Computed values

Task: estimate the r2SCAN meta-GGA result for HoCuP2 in P4/nmm, no. 129.
Answer: reflectance (450 nm) 36 %, reflectance (550 nm) 43 %, reflectance (633 nm) 45 % and reflectance (650 nm) 46 %

Q: What does r2SCAN meta-GGA give for Ni3Ge in Fm-3m?
A: The reflectance (450 nm) is 43 %, the reflectance (550 nm) is 50 %, the reflectance (633 nm) is 53 % and the reflectance (650 nm) is 55 %.

Task: estimate the r2SCAN meta-GGA result for Ag8Au2Ga in C2/m, no. 12.
Answer: reflectance (450 nm) 66 %, reflectance (550 nm) 86 %, reflectance (633 nm) 89 % and reflectance (650 nm) 90 %

Task: estimate the r2SCAN meta-GGA result for Sc3InO in Cmcm, no. 63.
Answer: reflectance (450 nm) 45 %, reflectance (550 nm) 55 %, reflectance (633 nm) 55 % and reflectance (650 nm) 54 %